DFT results

| Formula | Space group | System | Theory | Result |
|---|---|---|---|---|
| hexagonal MgIn₂P₂(101̄0) surface | P6₃/mmc, hexagonal | 10.2 Å thick | r²SCAN | specific surface energy 1.21 J/m^2 |
| monoclinic Nb₄MoSi₃ | C2/c, monoclinic | substitutional chromium impurity at the molybdenum site, 1 in every 4 substituted | GGA-PBEsol | ΔE_sub 0.21 eV |